amorphous InGaZnO4 (cooled at 270 K/ps), Ga atom (with a share of the trapped electrons; neighbours O at 1.90, 1.95 and 1.95 Å; nearest metal In at 2.92 Å; 1.5 Å from the defect) at an O vacancy (charge 0; the missing O was bonded to 1 In, 1 Ga and 2 Zn; nearest metals Ga at 1.5 Å, In at 1.9 Å, Zn at 2.2 Å, Zn at 2.5 Å and In at 3.5 Å) by LAK on r²SCAN geometries (remark: such values missed their lab check; a learned potential made the glass) → ⁷¹Ga QCC (C_Q) 13.5 MHz, asymmetry parameter of the nuclear quadrupole interaction 0.66